DFT results

Task: estimate the TASK result for H_i near the a-Al2O3/1L-WSe2 interface (0.4 Å into the monolayer WSe2 from interface 2, bonded to 1 O at charge +1, bonded to 2 Al at charge -1) (remark: one site in one model; its depth differs with its charge; the same calculation in HSE06 missed its lab check).
Answer: defect level (+1/-1) above the valence band edge of monolayer WSe2 1.05 eV

Task: estimate the HISS result for W substituting for Hf near the interface of amorphous HfO2 on single-layer WSe2 (3.4 Å into the amorphous HfO2 from interface 1, at a site bonded to 6 O) (remark: one site in one model; the same calculation in HSE06 missed its lab check).
Answer: defect level (+2/+1) above the valence band edge of monolayer WSe2 0.38 eV and defect level (+1/0) above the valence band edge of monolayer WSe2 1.18 eV